DFT results

Task: estimate the r2SCAN result for Ga2Sb (space group P63/mmc) (remark: without LO-TO splitting).
Answer: highest Γ-point phonon frequency 129 1/cm

Q: What does PBEsol give for Zr4TiZn (space group P4/mmm)?
A: The resistivity ρ at 300 K is 75.5 μΩ cm.

Q: What does PBEsol give for NaLiSn2F6 (space group R3)?
A: The formation enthalpy is -2.47 eV/atom.

Q: What does HSE06 give for BaAgIn6 (space group P4/mmm)?
A: The cell volume per atom is 28.0 Å³/atom.